Q: What does r2SCAN+U give for AgPuF5 in C2/c?
A: The theoretical least direct gap is 1.37 eV and the theoretical band gap with spin-orbit coupling is 1.45 eV.

Task: estimate the HSE06 result for KTl2PuF6 in C2/m, #12.
Answer: theoretical least direct gap 2.16 eV

Task: estimate the HSE06 result for NaCrSnS4 in Pm, #6.
Answer: theoretical least direct gap 2.28 eV and theoretical band gap with spin-orbit coupling 1.92 eV

Task: estimate the HSE06 result for KSrF3 in Pnma, #62.
Answer: theoretical least direct gap 8.47 eV and theoretical band gap with spin-orbit coupling 8.45 eV

Task: estimate the HSE06 result for beta-Ag3VO4.
Answer: theoretical least direct gap 2.36 eV and theoretical band gap with spin-orbit coupling 1.99 eV

Q: What does HSE06 give for Ni2Mn3Ti(PO4)6 in P1?
A: The theoretical least direct gap is 2.21 eV.

Task: estimate the HSE06 result for Rb2SrU2O7 in I4/mmm, #139.
Answer: theoretical least direct gap 3.79 eV

Task: estimate the HSE06 result for FrK2F3 in P-3m1, #164.
Answer: theoretical least direct gap 7.21 eV, theoretical band gap with spin-orbit coupling 6.94 eV and theoretical least direct gap with spin-orbit coupling 7.11 eV

Task: estimate the HSE06 result for BaPdZrSe3 in P21/m, #11.
Answer: theoretical least direct gap 0.35 eV, theoretical band gap with spin-orbit coupling 0.20 eV and theoretical least direct gap with spin-orbit coupling 0.35 eV

Q: What does HSE06 give for hematophanite-type Pb4Fe3O8Br?
A: The theoretical least direct gap is 2.78 eV and the theoretical band gap with spin-orbit coupling is 2.43 eV.

Q: What does HSE06 give for CsMnCl3 in Pm-3m?
A: The theoretical least direct gap is 5.51 eV.

In experiments on PbBi2Nb2O9 (Cmc21), the band gap is 2.88 eV (Aurivillius, undoped, single-phase).
Q: What does HSE06 give for PbBi2Nb2O9 in Cmc21?
A: The theoretical least direct gap is 3.86 eV, the theoretical band gap with spin-orbit coupling is 3.31 eV and the theoretical least direct gap with spin-orbit coupling is 3.77 eV.

Q: What does HSE06 give for post-perovskite NaZnF3?
A: The theoretical least direct gap is 6.98 eV and the theoretical band gap with spin-orbit coupling is 6.76 eV.

Q: What does HSE06 give for Tl3AcAs2O6 in P-3m1?
A: The theoretical least direct gap is 3.68 eV, the theoretical band gap with spin-orbit coupling is 3.36 eV and the theoretical least direct gap with spin-orbit coupling is 3.46 eV.

Experimentally, BeAl2O4 (Pnma) has a band gap of 9.0 eV (approximate value).
Task: estimate the GW (G0W0 from r2SCAN) result for olivine-type BeAl2O4.
Answer: theoretical least direct gap 9.98 eV, quasiparticle weight at valence top 0.83 and quasiparticle weight at conduction bottom 0.87

Task: estimate the HSE06 result for Sr3LuCrO6 in R-3c, #167.
Answer: theoretical least direct gap 4.82 eV

Task: estimate the HSE06 result for Na6Sr3P4S16 in R3m.
Answer: theoretical least direct gap 3.47 eV and theoretical band gap with spin-orbit coupling 3.47 eV

Task: estimate the HSE06 result for ordered Cs0.5Na0.5AgSe in P-3m1, #164.
Answer: theoretical least direct gap 1.15 eV and theoretical band gap with spin-orbit coupling 1.12 eV

Task: estimate the HSE06 result for Na2Co(SO4)2·4H2O in P21/c, #14.
Answer: theoretical least direct gap 5.12 eV

Q: What does HSE06 give for Na2LiLaCl6 in R3, #146?
A: The theoretical least direct gap is 6.67 eV, the theoretical band gap with spin-orbit coupling is 6.55 eV and the theoretical least direct gap with spin-orbit coupling is 6.66 eV.

Task: estimate the HSE06 result for Na8Sb2S in C2/m.
Answer: theoretical least direct gap 1.03 eV, theoretical band gap with spin-orbit coupling 0.92 eV and theoretical least direct gap with spin-orbit coupling 0.95 eV

Task: estimate the HSE06 result for Ba2GdFeO6 in Fm-3m, #225.
Answer: theoretical least direct gap 1.87 eV

Task: estimate the r2SCAN result for Cs3Tl2PuO6 in C2/m, #12.
Answer: theoretical least direct gap 2.04 eV and theoretical band gap with spin-orbit coupling 1.69 eV

Q: What does HSE06 give for CaEu4F10 in Immm, #71?
A: The theoretical least direct gap is 2.54 eV.

Q: What does HSE06 give for Sr2HCl2F in P-4m2?
A: The theoretical least direct gap is 5.58 eV and the theoretical band gap with spin-orbit coupling is 5.58 eV.

Q: What does HSE06 give for NaMnBr5 in P-1, #2?
A: The theoretical least direct gap is 0.68 eV.

Task: estimate the r2SCAN result for Sr2BiPtO6 in C2/m, #12.
Answer: theoretical least direct gap 0.68 eV and theoretical band gap with spin-orbit coupling 0.41 eV

Task: estimate the HSE06 result for NbNiGa in F-43m, #216.
Answer: theoretical least direct gap 0.21 eV and theoretical band gap with spin-orbit coupling 0.16 eV

Q: What does r2SCAN give for NaTl2Al3F12 in R-3m, #166?
A: The theoretical least direct gap is 6.23 eV and the theoretical band gap with spin-orbit coupling is 5.83 eV.

Q: What does HSE06 give for SrGa2Te2Se2 in Cccm?
A: The theoretical least direct gap is 1.89 eV, the theoretical band gap with spin-orbit coupling is 1.72 eV and the theoretical least direct gap with spin-orbit coupling is 1.85 eV.

Task: estimate the HSE06 result for Cs2KSc3F12 in R-3m, #166.
Answer: theoretical least direct gap 8.86 eV and theoretical band gap with spin-orbit coupling 8.83 eV

Task: estimate the HSE06 result for Y3Ga5SnO14 in P321, #150.
Answer: theoretical least direct gap 5.10 eV, theoretical band gap with spin-orbit coupling 5.07 eV and theoretical least direct gap with spin-orbit coupling 5.09 eV